cubic LaTiO3 [Pm-3m] / GGA-PBE / average DOS within approximately ±0.2 eV of the Fermi level: 0.420 states/eV per atom
TlAlAs2 [P4/mmm], at 4.5 GPa / GGA-PBEsol (remark: doubtful) / average DOS within approximately ±0.2 eV of the Fermi level: 0.352 states/eV per atom
ZrHf2Se3Te3 [P3m1] / r²SCAN+rVV10 / average DOS within approximately ±0.2 eV of the Fermi level: 0.162 states/eV per atom
LiInSe2 [P4/mmm] / GGA-PBE / average DOS within approximately ±0.2 eV of the Fermi level: 0.495 states/eV per atom / ⟨vF⟩: 2.894 10⁵ m/s / relative energy vs. the Pna21 polymorph: 185.5 meV per atom
Rh-Pt-Al compound RhPtAl2 [P4/mmm], under biaxial strain of -1.5% in the (001) plane / GGA-PBEsol / average DOS within approximately ±0.2 eV of the Fermi level: 0.496 states/eV per atom / ⟨vF⟩: 4.886 10⁵ m/s / strain energy: 6.791 meV per atom / average in-plane normal stress (+ tensile, − compressive): -4.666 GPa
thorium nickel germanide ThNi2Ge2 [I4/mmm] / LAK / average DOS within approximately ±0.2 eV of the Fermi level: 0.532 states/eV per atom
niobium titanium silicide NbTiSi2 [Cmmm] / BLYP (remark: doubtful) / average DOS within approximately ±0.2 eV of the Fermi level: 0.558 states/eV per atom
Hf5CN4 [R-3m], -3.6% biaxial strain in (0001), no Poisson relaxation / GGA-PBEsol / average DOS within approximately ±0.2 eV of the Fermi level: 0.267 states/eV per atom / strain energy: 68.15 meV per atom / average in-plane normal stress (+ tensile, − compressive): -27.75 GPa
Al-Cu compound AlCu [P-6m2], uniaxial strain ε = +2% along [1-100] / GGA-PBEsol / average DOS within approximately ±0.2 eV of the Fermi level: 0.248 states/eV per atom / ⟨vF⟩: 8.317 10⁵ m/s / strain energy: 1.279 meV per atom / uniaxial stress (+ tensile, − compressive): 2.008 GPa
Hf3TiN4 [Cmmm], +2% biaxial strain in the (100) plane / TPSS / average DOS within approximately ±0.2 eV of the Fermi level: 0.366 states/eV per atom
Pt7Ag [Fm-3m] / r²SCAN+SOC / average DOS within approximately ±0.2 eV of the Fermi level: 1.192 states/eV per atom
tungsten vanadium sulfide WVS4 [P-6m2] / GGA-PBEsol / average DOS within approximately ±0.2 eV of the Fermi level: 0.330 states/eV per atom / electron spin polarization in an energy window around EF: -34.40 % / max. atomic spin moment ms: 0.772 μB
ruthenium platinum indium antimonide RuPtInSb [Cm], +2.4% biaxial strain in (001), no Poisson relaxation / GGA-PBEsol / average DOS within approximately ±0.2 eV of the Fermi level: 0.509 states/eV per atom
Ti3Se4 [C2/m] / GGA-PBEsol / average DOS within approximately ±0.2 eV of the Fermi level: 0.838 states/eV per atom / electron spin polarization in an energy window around EF: 7.87 % / max. atomic spin moment ms: 0.138 μB
NbTi2CN2 [P-3m1], under biaxial strain of -1.5% in the (0001) plane / r²SCAN (remark: doubtful: the k-mesh, or the interpolation on it, may be too coarse) / average DOS within approximately ±0.2 eV of the Fermi level: 0.346 states/eV per atom
vanadium hafnium tantalum selenide VHfTaSe6 [P3m1], under biaxial strain of -1.5% in the (0001) plane / optB88-vdW / average DOS within approximately ±0.2 eV of the Fermi level: 0.450 states/eV per atom / electron spin polarization in an energy window around EF: 29.74 % / max. atomic spin moment ms: 1.179 μB
SiSn [Cm], +1.5% uniaxial strain along [010] / SCAN / average DOS within approximately ±0.2 eV of the Fermi level: 0.033 states/eV per atom
CaLi5 [P6/mmm] / r²SCAN / average DOS within approximately ±0.2 eV of the Fermi level: 0.539 states/eV per atom
AlPSe3 [R-3] / vdW-DF-cx / average DOS within approximately ±0.2 eV of the Fermi level: 0.584 states/eV per atom
titanium molybdenum platinum silicide Ti2MoPtSi4 [Pm], under biaxial strain of +3% in the (001) plane / WC (remark: doubtful: the average over energy may be far from the value at the Fermi level itself, and can even change the other way) / average DOS within approximately ±0.2 eV of the Fermi level: 0.675 states/eV per atom
titanium nickel silicide TiNiSi2 [P4/mmm] / GGA-PBEsol / average DOS within approximately ±0.2 eV of the Fermi level: 0.468 states/eV per atom / isotropic shear modulus μ (Hill approximation): 53.25 GPa / Hill Young's modulus EH: 144.7 GPa / C11: 215.1 GPa / C12: 174.5 GPa / C13: 118.4 GPa
Cu3Au-type AuAg3 / revPBE / average DOS within approximately ±0.2 eV of the Fermi level: 0.285 states/eV per atom / ⟨vF⟩: 10.24 10⁵ m/s
gold tin germanide Au6SnGe [Pmm2], -2.4% biaxial strain in (001), no Poisson relaxation / GGA-PBEsol / average DOS within approximately ±0.2 eV of the Fermi level: 0.279 states/eV per atom / average in-plane normal stress (+ tensile, − compressive): -7.621 GPa
Ag-Pt compound Ag3Pt [Pm-3m] / PW91 / average DOS within approximately ±0.2 eV of the Fermi level: 0.281 states/eV per atom / ⟨vF⟩: 8.600 10⁵ m/s
lanthanum iron scandium oxide La2FeScO6 [R-3], uniaxial strain ε = -3% along [0001] / WC / average DOS within approximately ±0.2 eV of the Fermi level: 0.185 states/eV per atom / electron spin polarization in an energy window around EF: -3.39 % / max. atomic spin moment ms: 3.824 μB
MoGeSi [P4/mmm] / GGA-PBEsol / average DOS within approximately ±0.2 eV of the Fermi level: 0.147 states/eV per atom
L10 ZnPd, uniaxial strain ε = +1% along [100] / GGA-PBEsol / average DOS within approximately ±0.2 eV of the Fermi level: 0.220 states/eV per atom / ⟨vF⟩: 10.56 10⁵ m/s / strain energy: 0.701 meV per atom / uniaxial stress (+ tensile, − compressive): 1.561 GPa
WS2 [P-3m1] / r²SCAN / average DOS within approximately ±0.2 eV of the Fermi level: 0.345 states/eV per atom / ⟨vF⟩: 4.746 10⁵ m/s
hafnium tantalum niobium nitride HfTa2Nb2N5 [I4mm], +1.5% biaxial strain in (001), no Poisson relaxation / GGA-PBE (remark: doubtful) / average DOS within approximately ±0.2 eV of the Fermi level: 0.386 states/eV per atom / strain energy: 12.25 meV per atom
Pd3CoGeSi3 [Pm], under biaxial strain of -1% in the (001) plane / GGA-PBE / average DOS within approximately ±0.2 eV of the Fermi level: 0.306 states/eV per atom / strain energy: 2.027 meV per atom / average in-plane normal stress (+ tensile, − compressive): -2.194 GPa
A15 PtMo3 [Pm-3n], under biaxial strain of +2% in the (111) plane / r²SCAN (remark: doubtful: the average over energy may be far from the value at the Fermi level itself, and can even change the other way) / average DOS within approximately ±0.2 eV of the Fermi level: 1.034 states/eV per atom
titanium niobium molybdenum nitride TiNbMoN3 [Imm2] / TPSS / average DOS within approximately ±0.2 eV of the Fermi level: 0.492 states/eV per atom